First-principles data

Task: estimate the r²SCAN+rVV10 result for an isolated Ru adatom at the B-type step (triangular microfacet) on Rh(111) (remark: this method missed its lab check on barriers; the adatom is metastable, as it's lower once it enters or rearranges the surface; the program warned about an electronic state; functionals disagree on its spin; the slab's magnetism may be an artefact).
Answer: step-edge crossing barrier for a downward hop, referenced to the adatom at the upper edge 0.472 eV, energy barrier for an adatom at the upper step edge to descend by exchange with a step-edge atom 0.061 eV and excess energy of the exchange-descent transition state over the terrace-diffusion transition state 0.140 eV